Calculated properties

When ScZnAlO4 (space group R3m) is calculated with DFT-r2SCAN, the electron effective mass is 0.43 electron masses.
We ran PET-OMat-S+D3(BJ) (machine-learned potential) on nickel-site platinum in NiCu2 (space group Fm-3m) (1-in-8 replacement) and found that its substitution energy is -0.30 eV.
When the rocksalt ZnO (001) surface (space group Fm-3m) (4.3 Å thick) is calculated with DFT-PBE, the electron affinity is 4.49 eV. In the lab, ZnO (wurtzite, P63mc) shows an electron affinity of 4.35 eV.
When the zincblende SnC (110) surface (space group F-43m) (9.0 Å layer with hydrogen surface passivation) is calculated with SevenNet-0 (machine-learned potential), the surface energy relative to the bulk and H2 molecules is -0.106 J/m².
We ran PBE+D3(BJ) on ScB5N6 (space group Amm2) and found that its volume is 9.4 Å³ per atom.
When the CoCuO4 (100) surface (space group Cmmm) (6.0 Å thick) is calculated with MACE-MPA-0 (machine-learned potential), the surface energy is 0.61 J/m².
We ran r2SCAN+rVV10 on a neutral Bi-on-Sb antisite in Ag2Li4BiSb (space group P4/nmm) (32-atom cell) and found that its density of states within about 0.4 eV of the Fermi level is 0.153 states/eV per atom.
When SrMg3 (space group P63/mmc) is calculated with PBE+D3(BJ) (remark: doubtful: it includes the strain energy of another functional's geometry), the formation energy is 0.00 eV per atom.
When selenium-site chlorine (site 2 of 7) in TiPt3SSe7 (space group Pm) (1-in-14 replacement) is calculated with r2SCAN+D3(BJ) (remark: doubtful), the density of states within about 0.4 eV of the Fermi level is 0.222 states/eV per atom.
When the (100) surface of Ta2O5 (space group Pmmn) (9.6 Å film) is calculated with DFT-PBEsol, the ionization energy is 6.14 eV.
When willemite-II Si3N4 (space group I-43d) is calculated with PBE0, the theoretical widest gap near the Fermi level is 6.228 eV and the theoretical gap between filled and empty levels is 6.228 eV. In the lab, Si3N4 (amorphous) shows a band gap of 5.0 eV (298 K).
When the (001) surface of monoclinic ZrO2 (space group P21/c) (7.8 Å film) is calculated with DFT (LDA), the electron affinity is 3.80 eV. When ZrO2 (phase not stated) is measured, the electron affinity is 2.5 eV.
We ran DFT-PBEsol on the neutral silicon vacancy in Ca3SiO (space group Imma) (periodic cell with 30 atoms) (remark: doubtful: the moment doesn't fit the electron count, so bands are partly filled on this k-mesh) and found that its net spin moment of the cell is 0.522 μB and its largest spin moment on one atom is 0.018 μB.
When SnGe5 (space group C2/m) is calculated with DFT-PBE, the shortest distance between two atoms other than H is 2.483 Å.
When CdHgIn2Al2O8 (space group Pm) is calculated with MACE-MPA-0 (machine-learned potential), the volume is 12.8 Å³ per atom.
When Ni6PGa2 (space group P-62m) is calculated with DFT-PBEsol, the density of states within about 0.4 eV of the Fermi level is 0.457 states/eV per atom.
When the HfWN2 (11-20) surface (space group P-6m2) (4.4 Å thick) is calculated with DFT-PBE (remark: doubtful: it includes the strain energy of another functional's geometry), the surface energy is 2.58 J/m².
We ran PBE+D3(BJ) on Bi4Se3S2Te (space group Cm) (remark: doubtful: the gap is so narrow that the bands may be inverted) and found that its hole mass (harmonic mean over directions) is 0.174 m_e.
When Hf2ZrCN (space group R3m) is calculated with DFT-r2SCAN, the volume is 14.7 Å³ per atom.
We ran PBE0@PBE on the β-Ge3N4 (0001) surface (6.2 Å thick) and found that its theoretical band gap is 2.93 eV.
We ran MACE-MPA-0 (machine-learned potential) on the NiAl3 (11-20) surface (space group R-3m) (4.3 Å thick) and found that its surface energy is 1.22 J/m².
When In4Ga4SSe7 (space group Pm) is calculated with SevenNet-0+D3(BJ) (machine-learned potential), the formation energy is -0.53 eV per atom.
When the TiMoSi2 (100) surface (space group Pmn21) (5.9 Å thick) is calculated with SevenNet-l3i5 (machine-learned potential), the surface energy is 1.52 J/m².
When the (010) surface of NbMo (space group Cmmm) (9.2 Å film) is calculated with SevenNet-0 (machine-learned potential), the surface energy is 2.38 J/m².
When the zircon-type YVO4 (100) surface (10.7 Å thick) is calculated with DFT-HSE06, the electron affinity is 4.05 eV.
When the HfOs (110) surface (space group Pm-3m) (11.4 Å thick) is calculated with PW91 (remark: doubtful: it includes the strain energy of another functional's geometry), the surface energy is 2.51 J/m².
We ran DFT (LDA) on the (001) surface of rutile ZnF2 (space group P42/mnm) (4.7 Å film) and found that its electron affinity is 3.43 eV.
We ran DFT-PBE on the neutral vanadium vacancy (4-fold site) in TaNbV2O10 (space group Pm) (periodic cell with 28 atoms) and found that its mean outward shift of the defect site's first shell of neighbours is 0.295 Å and its largest shift of a host atom is 1.035 Å.
We ran PET-MAD-S 1.6+D3(BJ) (machine-learned potential) on a 2D sheet of WS2 (space group P63/mmc) (2-layer stack) and found that its cleavage energy is 0.51 J/m².
When the neutral phosphorus vacancy in Al3PAs2 (space group P3m1) (24-site supercell, all Δμ = 0 relative to the elemental phases) is calculated with DFT-PBE (remark: doubtful), the formation energy is 3.96 eV.
When In5P3Bi2 (space group I-4m2) is calculated with DFT-r2SCAN (remark: doubtful), the density of states within about 0.4 eV of the Fermi level is 0.048 states/eV per atom.
We ran PET-OMat-S (machine-learned potential) on the Si2CGe (010) surface (space group Cm) (8.5 Å thick) and found that its surface energy is 0.99 J/m².